Calculations on Mo2Al3 [C2/m] with DFT-r2SCAN yield an E_form of -0.22 eV per atom. With HSE06+D3(BJ), we obtain for Al2Ti4O11 [P-1] an E_form of -3.00 eV per atom. Calculations on Ti2ZrMoC4 [Pmmm] with BEEF-vdW yield an E_form of -0.64 eV per atom. Calculations on Zr2Cu3 [P4/nmm] with MS-PBEl (remark: doubtful: it includes the strain energy of another functional's geometry) yield an E_form of -0.15 eV per atom. With PET-OMAD-S (machine-learned potential), we obtain for TaRu5 [P-62m] an E_form of -0.09 eV per atom. Calculations on Ru2NiAl3 [P4/mmm] with MS-PBEl yield an E_form of -0.74 eV per atom. Calculations on GaAlTeS2 [Cmc21] with HSE06+D3(BJ) yield an E_form of -0.83 eV per atom. Calculations on AuInSn2 [P4mm] with PET-OMAD-S (machine-learned potential) yield an E_form of -0.06 eV per atom.